First-principles data

hydroxylated α-cristobalite SiO2(101) (single silanols, 4.9 OH/nm²), band of the bend of OH bonded to Si (one mode per cell) at the reacting site before the step Hf-O-H* + SiH(NMe2)3 → Hf-O-SiH(NMe2)2* + HNMe2 (earlier: HfCl4 binds at O-H and loses Cl as HCl, then H2O replaces the grafted group's Cl with OH, releasing HCl (three times)), 1.6 nm² cell / GGA-PBEsol (remark: not checked against measurements; rough, from few k-points) / infrared intensity (per cell, summed over both in-plane directions) 41 km/mol
H-saturated Si(100)-2×1 (two H per dimer, one on each Si), band of the symmetric C-H stretch of CH3 bonded to O (one mode per cell) at the reacting site after the step Si-H* + Hf(MeCp)2Me(OMe) → Si-Hf(MeCp)2(OMe)* + CH4, 1.2 nm² cell / GGA-PBEsol (remark: not checked against measurements; the product may have lower forms; rough, from few k-points) / infrared intensity (per cell, summed over both in-plane directions) 120 km/mol